formula; space group; system; functional; work function [eV]
(110)-oriented SrNi₂Si₂ surface; Cmcm; 2 Si termination above SrNi₂; r²SCAN; 4.4
Pt2B; Pnnm; (100) surface, ending in half a plane of Pt over B; r²SCAN; 4.7
Sc5TaC4; C2/m; (20-1) surface, ending in half a plane of Sc over Sc and 2 C; r²SCAN; 3.0
(100)-oriented Nb₂MoRh surface; P4/mmm; a half layer of MoRh termination above 2 Nb; r²SCAN; 3.7